Simulation summary

| Crystal | Space group | Theory | Bulk modulus [GPa] |
|---|---|---|---|
| Os2ScB | Cmcm, #63 | r2SCAN | 242 |